First-principles data

r2SCAN+SOC gives trigonal In$_2$Ga$_4$As$_3$Sb$_3$ (No. 156) a mean atomic volume of 27.7 Å³ per atom. r2SCAN gives triclinic Rb$_2$I$_2$BrCl (No. 2) (2/2 SL) a CBM effective mass of 0.94 m0.